According to r2SCAN + SOC, electrons in TlTbS2 (R-3m) has a Seebeck coefficient at 600 K (doping 1e+18 per cm³) of -727 μV/K, a Seebeck coefficient at 600 K (doping 1e+19 per cm³) of -529 μV/K, a Seebeck coefficient at 600 K (doping 1e+20 per cm³) of -332 μV/K and a Seebeck coefficient at 600 K (doping 1e+21 per cm³) of -154 μV/K.
At the r2SCAN + SOC level, hole transport in BiSr2 (I4/mmm) (remark: The undoped crystal's own electrons and holes change the coefficient by 10 μV/K or more up to 10²⁰ per cm³ at 300 K, up to 10²¹ at 600 K and up to 10²¹ at 900 K, and the second set's often at heavier doping and lower temperature too. Those values, of which some even have their sign reversed, hang on the overlap, and on giving electrons and holes the same relaxation time. r2SCAN can close a real gap. HSE06 gives these bands no gap) shows a Seebeck coefficient at 600 K (doping 1e+18 per cm³) of 2 μV/K, a Seebeck coefficient at 600 K (doping 1e+19 per cm³) of 3 μV/K, a Seebeck coefficient at 600 K (doping 1e+20 per cm³) of 9 μV/K and a Seebeck coefficient at 600 K (doping 1e+21 per cm³) of 21 μV/K.
At the HSE06 + SOC level, negative charge carriers (e⁻) in Bi2Ge2O7 (C2/m) shows a Seebeck coefficient at 600 K (doping 1e+18 per cm³) of -514 μV/K, a Seebeck coefficient at 600 K (doping 1e+19 per cm³) of -318 μV/K, a Seebeck coefficient at 600 K (doping 1e+20 per cm³) of -141 μV/K and a Seebeck coefficient at 600 K (doping 1e+21 per cm³) of -40 μV/K.
At the r2SCAN + SOC level, electrons in alpha-RbN3 (I4/mcm) shows a Seebeck coefficient at 600 K (doping 1e+18 per cm³) of -642 μV/K, a Seebeck coefficient at 600 K (doping 1e+19 per cm³) of -444 μV/K, a Seebeck coefficient at 600 K (doping 1e+20 per cm³) of -256 μV/K and a Seebeck coefficient at 600 K (doping 1e+21 per cm³) of -118 μV/K.